Simulation summary

Ge<sub>2</sub>Si<sub>2</sub>C (R3m); SCAN; density of states within about 0.2 eV of the Fermi energy: 0.107 states/eV per atom